Simulation summary

compound & symmetry & system & lab value & method & remark & net magnetization [Bohr magnetons per atom] \\
\hline
Fe2MnPd & Fm-3m & at 10 GPa & - & DFT-LDA & - & 1.3 \\
NpAu2Ge2 & I4/mmm & [100] axis strained uniaxially by +0.75% & - & PBEsol+SOC & not the ground state & 0.7 \\
Fe3CoPt4 & C2/m & - & - & r²SCAN-L & - & 1.5 \\
MnCo2Pt5Ni2 & P2/m & - & - & optB86b-vdW & - & 1.0 \\
V2CoNi2Si4 & P3m1 & - & - & PBEsol+SOC & - & 0.2 \\
Mn5Fe6Si & Immm & - & - & r2SCAN meta-GGA & - & 1.9 \\
Pt4NiCu5 & P4/mmm & on the lattice of Pt4AuCu5 & - & GGA-PBEsol & - & 0.0 \\
Pd3NiCu2 & P4/mmm & - & - & PBEsol+SOC & - & 0.2 \\
Ta2VFe3 & R-3m & (0001) in-plane biaxial strain of +4.5% & - & GGA-PBEsol & - & 0.0 \\
NiAu2 & C2/m & at 16 GPa & - & HSE06 hybrid DFT & doubtful: the run may have ended in a false, metastable or unconverged electronic or spin state & 0.3 \\
Ba2FeF6 & I4/mmm & FM ordering & - & HSE06 hybrid DFT & - & 0.4 \\
NbFe4Rh & F-43m & spins up-up-down-down & - & DFT-LDA & - & 0.0 \\
Mn4ZnGaC2 & P-6m2 & - & - & SCAN & - & 1.2 \\
MnFe2In3 & P4/mmm & - & - & MS1 & not the ground state & 1.4 \\
Co2Si & P-62m & - & - & GGA-PBEsol & - & 0.4 \\
Sr2FeAsO6 & I4/m & (001)-layered antiferromagnetic order & - & HSE06 hybrid DFT & - & 0.0 \\
WCo3 & R-3m & - & - & GGA-PBEsol & - & 0.1 \\
TaV2WTe8 & Imm2 & - & - & rVV10 & - & 0.2 \\
SmHO2 & P21/m & - & - & N12 & - & 1.2 \\
Ti5FeZn4 & P4/mmm & - & - & DFT-LDA & - & 0.0 \\
HfMnAuRh & F-43m & at the lattice parameters of HfMnIrRh & - & DFT-LDA & - & 1.0 \\
VAu4 & I4/m & spin-parallel state & VAu4 (I4/m): saturation moment per atom = 0.2 μB (0 K, approximate value, ordered alloy) & r2SCAN meta-GGA & - & 0.4 \\
NbMn2Te6 & C2/m & - & - & r²SCAN+rVV10 & - & 0.5 \\
Ta2VO6 & P42/mnm & (001) in-plane biaxial strain of +2% & - & HSE06 hybrid DFT & not the ground state & 0.3 \\